Computed values

Formula & System & Method & Remark & Result \\
\hline
surface reaction HI(ads) → H(ads) + I(ads) on Si-terminated CoSi$_{2}$(111) & - & r2SCAN+rVV10//rev-vdW-DF2 & the same calculation in rev-vdW-DF2 missed its lab check; probably too high; no saddle, as the path falls straight to the products & energy of the proposed path's top above the adsorbed reactant 0.08 eV; energy of the proposed path's top relative to the gas-phase reactant -0.20 eV \\
Hf(NH)I$_{3}$* fragmentation step giving HfI$_{3}$* + NH* on a HfN(100) slab with an Hf/N mixed termination & - & optB88-vdW//rev-vdW-DF2 & the same calculation in rev-vdW-DF2 missed its lab check; no saddle was found on the path & energy of the proposed path's top above the adsorbed reactant 2.44 eV \\
bond scission in Al(CH$_{3}$)$_{2}$Cl* to give Al(CH$_{3}$)Cl* and CH$_{3}$* on the RhAl(110) slab terminated by Al and Rh and precovered with rhodium at 15.8 atoms/nm² & 1.01 nm² cell & rev-vdW-DF2 & this method missed its lab check on clean surfaces' barriers; an adsorbed state may be short-lived; it may split as it lands; no saddle, as the path falls straight to the products; the top lies below the separated reactants or products & energy of the proposed path's top above the adsorbed reactant -0.07 eV \\
reaction Ru(acac)2(CO)2* → Ru(acac)2(CO)* + CO* on Ru(10-15) precovered with 5.9 NH per nm² & 1.69 nm² cell, acac: acetylacetonate & r2SCAN+rVV10//rev-vdW-DF2 & the same calculation in rev-vdW-DF2 missed its lab check on clean surfaces' barriers; the layer rearranges into a higher form than its reference, and a lower one may exist; the search may have missed a lower arrangement of the layer; the barrier may be far too high, as the top wasn't joined to the reactant; no saddle, as the path falls straight to the products & energy of the proposed path's top above the adsorbed reactant 0.27 eV; energy of the proposed path's top relative to the gas-phase reactant -2.54 eV \\
the reaction Mo(C6H6)2* → Mo(C6H6)* + C6H6* on Mo(321) precovered with 10.8 O per nm² & 1.67 nm² cell & RPBE//rev-vdW-DF2 & includes a transfer of charge that depends on the cell, and is probably overstated; an adsorbed state may be short-lived; it may split as it lands; the barrier may be far too high, as the top wasn't joined to the reactant; no saddle, as the path falls straight to the products & energy of the proposed path's top above the adsorbed reactant 3.36 eV \\
the reaction Al(acac)Cl* → AlCl* + acac* on Al-terminated Ni2Al3(10-11) & acac: acetylacetonate & rev-vdW-DF2 & this method missed its lab check; no saddle was found on the path & energy of the proposed path's top above the adsorbed reactant 1.12 eV \\
Si$_{2}$H$_{6}$ decomposition (Si$_{2}$H$_{6}$* → 2 SiH$_{3}$*) on Si-terminated tetragonal WSi$_{2}$(112) predosed with 8.0 Cl per nm² & 1.24 nm² cell & optB88-vdW//rev-vdW-DF2 & the same calculation in rev-vdW-DF2 missed its lab check on clean surfaces' barriers; the surface itself rearranges; the layer has a lower arrangement that the search missed; may include a further rebuilding of the surface; no saddle, and the path may rise further & energy of the proposed path's top above the adsorbed reactant 2.96 eV; energy of the proposed path's top above the separately adsorbed products 2.38 eV \\
reaction AlH3(N(CH3)3)* → AlH2(N(CH3)3)* + H* on Al-terminated RuAl(100) precovered with 13.0 F per nm² & 1.07 nm² cell & optB88-vdW//rev-vdW-DF2 & the same calculation in rev-vdW-DF2 missed its lab check on clean surfaces' barriers; the layer rearranges into a higher form than its reference, and a lower one may exist; an adsorbed state may be short-lived; the surface itself rearranges; no saddle, as the path falls straight to the products; the top lies below the separated reactants or products & energy of the proposed path's top above the adsorbed reactant -0.07 eV \\
the reaction AlH2(CH3)* → AlH2* + CH3* on Al-terminated NiAl(100) & - & RPBE//rev-vdW-DF2 & no saddle was found on the path & energy of the proposed path's top above the adsorbed reactant 0.77 eV; energy of the proposed path's top relative to the gas-phase reactant -1.52 eV \\
dissociation of adsorbed Al(CH$_{3}$)$_{2}$Cl into adsorbed Al(CH$_{3}$)Cl and CH$_{3}$ on Al-terminated Al$_{3}$Ta(110) with 8.6 preadsorbed Cl atoms per nm² & 1.4 nm² cell & r2SCAN+rVV10//rev-vdW-DF2 & the same calculation in rev-vdW-DF2 missed its lab check on clean surfaces' barriers; the surface itself rearranges; an adsorbed state may be short-lived; the layer has a lower arrangement that the search missed; may include a further rebuilding of the surface; no saddle, and the path may rise further; the reactant is unbound in this method, so this means little & energy of the proposed path's top above the adsorbed reactant 0.09 eV \\
loss of one Cl atom from adsorbed Zn(C$_{2}$H$_{5}$)$_{2}$Cl to the W(110) surface, leaving Zn(C$_{2}$H$_{5}$)$_{2}$* and Cl* & - & r2SCAN+rVV10//rev-vdW-DF2 & the same calculation in rev-vdW-DF2 missed its lab check; a bond is so stretched that an adsorbate may be little more than its pieces; no saddle, as the path falls straight to the products & energy of the proposed path's top above the adsorbed reactant 0.00 eV \\
the reaction MoO2Br* → MoO2* + Br* on Si-terminated Mo5Si3(110) & - & rev-vdW-DF2 & this method missed its lab check; no saddle, and the path may rise further & energy of the proposed path's top above the adsorbed reactant 0.40 eV \\